DFT results

Formula & System & Method & Remark & Result \\
\hline
amorphous Si3N4 with surface densities of 4.3 NH2 and 4.3 NH per nm² & reaction N-H* + MoCl5 → N-MoCl4* + HCl at a full inhibitor layer of hexafluoroacetylacetone (enol) (bound by Hhfac + NH2* → C5HO2F6* + NH3; 1.7 per nm²), A = 1.16 nm² per cell & HSE06-D3(BJ)//r2SCAN+rVV10 & not checked against measurements; its edge-sharing tetrahedra may be unusually reactive; one patch of a glass that a learned potential made; the slab has a lower form & E_TS − E(separated reactants) 0.66 eV; change in transition-state energy on inhibition, inhibited minus uninhibited, most favourable site on each surface 1.93 eV; ΔE, separated reactants → adsorbed products 0.09 eV; overall reaction energy, separated reactants to separated products -0.15 eV \\
clean tungsten (110) surface & reaction [S]* + Si2Cl6 → Cl* + [S]Si(SiCl3)Cl2* at a full inhibitor layer of butanethiol (bound by BuSH → C4H9* + S* + ½ H2; 2.7 per nm²), A = 1.48 nm² per cell & rev-vdW-DF2//r2SCAN+rVV10 & not checked against measurements; an unconfirmed saddle & E_TS − E(separated reactants) 0.33 eV; activation energy from the adsorbed state 0.94 eV \\
SiOCH, modeled as methylated amorphous SiO2 with 2.8 Si-CH3 and 1.4 OH per nm² & reaction O-H* + Si2Cl6 → O-Si(SiCl3)Cl2* + HCl at a full inhibitor layer of (dimethylamino)trimethylsilane (bound by SiMe3(NMe2) + H* → SiC3H9* + C2H7N; 0.7 per nm²), A = 1.45 nm² per cell & optB88-vdW//r2SCAN+rVV10 & not checked against measurements; one patch of a glass that a learned potential made; the slab may have a lower form & E_TS − E(separated reactants) 0.70 eV; activation energy from the adsorbed state 1.42 eV; change in transition-state energy on inhibition, inhibited minus uninhibited, most favourable site on each surface 0.55 eV; ΔE, separated reactants → adsorbed products -0.58 eV; overall reaction energy, separated reactants to separated products -0.20 eV \\
amorphous Al2O3 surface bearing 7.2 OH groups per nm² & reaction [C5H7O2]* + Ru(EtCp)2 → EtCp* + [C5H7O2]Ru(EtCp)* (Ru(EtCp)2 = bis(ethylcyclopentadienyl)ruthenium) at a full inhibitor layer of acetylacetone (enol) (bound by Hacac + OH* → C5H7O2* + H2O; 3.6 per nm²), less one molecule per cell,, A = 1.11 nm² per cell & rev-vdW-DF2//r2SCAN+rVV10 & not checked against measurements; from a constrained structure, not a true saddle; one patch of a glass that a learned potential made; the slab has a lower form & E_TS − E(separated reactants) 5.54 eV; activation energy from the adsorbed state 6.19 eV \\
amorphous HfO2 surface bearing 6.7 OH groups per nm² & reaction [CH3O3S]* + HfCp(NMe2)3 → NMe2* + [CH3O3S]Hf(C5H5)(NMe2)2* (HfCp(NMe2)3 = (cyclopentadienyl)tris(dimethylamido)hafnium) at a full inhibitor layer of methanesulfonic acid (bound by MeSO3H + OH* → CH3SO3* + H2O; 4.2 per nm²), less one molecule per cell,, A = 1.19 nm² per cell & HSE06-D3(BJ)//r2SCAN+rVV10 & not checked against measurements; from a constrained structure, not a true saddle; one patch of a glass that a learned potential made; the reference layer relaxed to a lower form & E_TS − E(separated reactants) 0.75 eV; activation energy from the adsorbed state 1.80 eV \\
clean ruthenium (0001) surface & reaction HfCl4 → HfCl3* + Cl* at a full inhibitor layer of butanoic acid (bound by nPrCOOH → C4H7O2* + ½ H2; 6.3 per nm²), A = 1.57 nm² per cell & rev-vdW-DF2//r2SCAN+rVV10 & not checked against measurements; from a constrained structure, not a true saddle; the inhibitors move aside, over an unknown barrier & E_TS − E(separated reactants) 2.77 eV; activation energy from the adsorbed state 3.07 eV; change in transition-state energy on inhibition, inhibited minus uninhibited, most favourable site on each surface 5.09 eV \\
clean (100)-oriented TiN surface & reaction Ru(PhEt)(Et-chd) → Ru(PhEt)* + Et-chd* (Ru(PhEt)(Et-chd) = (1-ethyl-1,4-cyclohexadiene)(ethylbenzene)ruthenium) at a full inhibitor layer of trimethoxy(propyl)silane (bound by Si(nPr)(OMe)3 → SiC5H13O2* + CH3O*; 1.7 per nm²), A = 1.78 nm² per cell & r2SCAN+rVV10 & not checked against measurements; from a constrained structure, not a true saddle; its electronic state is in doubt & E_TS − E(separated reactants) 3.58 eV; activation energy from the adsorbed state 4.28 eV; change in transition-state energy on inhibition, inhibited minus uninhibited, most favourable site on each surface 3.48 eV \\
clean copper (111) surface & reaction HfCp2Cl2 → Hf(C5H5)2Cl* + Cl* (HfCp2Cl2 = dichlorobis(cyclopentadienyl)hafnium) at a full inhibitor layer of aniline (bound by aniline → C6H6N* + ½ H2; 5.4 per nm²), less one molecule per cell,, A = 1.48 nm² per cell & optB88-vdW//r2SCAN+rVV10 & not checked against measurements; a surface atom is drawn up, over an unknown barrier; from a constrained structure, not a true saddle & E_TS − E(separated reactants) 1.74 eV; activation energy from the adsorbed state 2.57 eV; change in transition-state energy on inhibition, inhibited minus uninhibited, most favourable site on each surface 2.07 eV \\
clean molybdenum (110) surface & reaction GaCl3 → GaCl2* + Cl* at a full inhibitor layer of butanethiol (bound by BuSH → C4H9S* + ½ H2; 5.9 per nm²), less one molecule per cell,, A = 1.54 nm² per cell & r2SCAN+rVV10 & not checked against measurements; the inhibitors move aside, over an unknown barrier; the top may be a constrained point on the way into the layer & E_TS − E(separated reactants) -0.48 eV \\
InGaZnO4 (amorphous) & reaction In-O + H2O → In-OH + H-O of one molecule with one In-O bond, at one 2.09 Å bond picked as typical, with the attacked In bonded to 5 O, and the leaving O to 1 Ga, 1 Zn and 1 In at angles of 102° and 137° to the bond & PBE0-D3(BJ) on r2SCAN+rVV10 geometries & barely checked against measurements; a learned potential made the glass; other bonds change too; probably about 0.2 eV too low, to judge by coupled cluster on molecules; the search is unsure in glasses with a metal; the attacked bond doesn't fully break & barrier height ΔE‡ relative to the infinitely separated molecule and glass 1.35 eV \\